First-principles data

| Compound | Symmetry | Case | Method | Result | lab value |
|---|---|---|---|---|---|
| calcium manganese antimonide CaMn2Sb2 | P-3m1, No. 164 | using the CaMn2Bi2 cell parameters | GGA-PBEsol | average nearest-neighbor distance 2.842 Å; avg. NN distance at the Sb site (4 neighbors) 2.739 Å | - |
| Pb7Se3Te4 | R3m, No. 160 | - | MACE-MPA-0 (machine-learned potential) | bulk modulus B_0 40 GPa | - |
| Sr2Ca2PBiO | I4mm, No. 107 | - | DD-r²SCANH | calculated smallest direct gap 1.767 eV | - |
| Ge2Si11C | Imm2, No. 44 | biaxially strained by +2.4% in the (100) plane | GGA-PBEsol | average DOS within approximately ±0.4 eV of the Fermi level 0.088 states/eV per atom; energy relative to the unstrained structure 13.18 meV atom⁻¹; average of the two in-plane principal stresses (tension taken as positive) 4.557 GPa | - |
| copper manganese zirconium sulfide Cu2MnZrS4 | Fmm2, No. 42 | - | mBEEF | largest atomic spin magnetic moment 4.252 μB | - |
| Rb2LiSbF6 | Fm-3m, No. 225 | - | HSE | calculated smallest direct gap 5.737 eV | - |
| Cu2CrGeSe4 | I-42m | - | GGA-PBEsol | magnetic moment 0.48 Bohr magnetons per atom | - |
| LaGaAsBi | C2221, No. 20 | at 2 GPa | PET-OMat-S (machine-learned potential) | cell volume per atom 26.2 Å³/atom | - |
| gamma′-Ni3Al | - | - | r²SCAN | magnetic moment 0.22 Bohr magnetons per atom | saturation moment per atom 0.0575 μB (L12) |
| Nb2MoRu intermetallic | P4/mmm, No. 123 | - | WC | average DOS within approximately ±0.2 eV of the Fermi level 0.504 states/eV per atom; average electron speed at the Fermi level 3.669 10⁵ m/s | - |
| MnIr3Al2 | P-3m1 | spins 90° spiral | LDA | largest atomic spin magnetic moment 3.369 μB | - |
| Ag2B2S2TeSe | C2 | - | HSE | calculated density 5.699 g/cm³; average nearest-neighbor distance 2.150 Å; a 10.33 Å; lattice parameter b 5.489 Å; c 6.100 Å; β (conventional cell) 121.1 deg | - |
| Be8CoIrAl2 intermetallic | P-4m2, No. 115 | at 1.5 GPa | GGA-PBEsol | cell volume per atom 9.0 Å³/atom | - |
| YIr3Si2 | P6/mmm | - | GGA-PBEsol | ΔH_f -0.94 eV/atom | - |
| lutetium cobalt oxide Lu3CoO | R-3c, No. 167 | - | PET-OMat-S (machine-learned potential) | cell volume per atom 18.6 Å³/atom | - |
| tungsten titanium tin selenide WTiSn2Se8 | C2/m, No. 12 | biaxially strained by -1% in the (001) plane | r²SCAN | energy relative to the unstrained structure 1.198 meV atom⁻¹; average of the two in-plane principal stresses (tension taken as positive) -0.730 GPa | - |